Simulation summary

Crystal  Case  Theory  Remark  Energy relative to the stoichiometric interface (O2 reference at 0 K, uncorrected) [eV per O removed]
W/o-Hf0.5Zr0.5O2/W stack in short circuit ((001)-oriented Pca2_1 film, (110)-oriented metal)  8 cation planes thick, ordered alloy, bcc W strained to fit the film, abrupt single-domain model, polarization counted from cubic fluorite, with 1 O removed for each outermost cation at its top interface, polarized toward the top interface  r2SCAN+rVV10  not checked against measurements; includes any change in the interface's reconstruction  4.93
Ru/o-Hf0.5Zr0.5O2/Ru stack in short circuit ((111)-oriented Pca2_1 film, (0001)-oriented metal)  6 cation planes thick, ordered alloy, hcp Ru strained to fit the film, abrupt single-domain model, polarization counted from cubic fluorite, with 1/4 O removed for each outermost cation at its top interface, polarized away from the top interface  LDA on r2SCAN+rVV10 geometries  not checked against measurements; includes any change in the interface's reconstruction  3.92
Mo/o-Hf0.5Zr0.5O2/Mo stack in short circuit ((001)-oriented Pca2_1 film, (110)-oriented metal)  8 cation planes thick, ordered alloy, bcc Mo strained to fit the film, abrupt single-domain model, polarization counted from cubic fluorite, with 1/2 O removed for each outermost cation at its top interface, polarized toward the top interface  PBEsol with a finer k-mesh on r2SCAN+rVV10 geometries  not checked against measurements; includes any change in the interface's reconstruction  4.48
a shorted capacitor of polar (Pca21) Hf0.5Zr0.5O2 (001) between Si-ended CoSi2(001) electrodes  8 cation planes thick, ordered alloy, fluorite-type CoSi2 strained to fit the film, abrupt single-domain model, polarization counted from cubic fluorite, with 1 O removed for each outermost cation at its top interface, polarized toward the top interface  PBEsol on r2SCAN+rVV10 geometries  not checked against measurements; the electrode is strained by up to 5.1%; includes any change in the interface's reconstruction  4.42
short-circuited TiN(111)/Pca2_1-Hf0.5Zr0.5O2(001)/TiN(111) heterostructure with each electrode terminated by its Ti plane  8 cation planes thick, ordered alloy, rock-salt TiN strained to fit the film, abrupt single-domain model, polarization counted from cubic fluorite, with 1/6 O removed for each outermost cation at its top interface, polarized toward the top interface  PBEsol with a finer k-mesh on r2SCAN+rVV10 geometries  not checked against measurements; the reference film became distorted at an interface; includes any change in the interface's reconstruction  6.18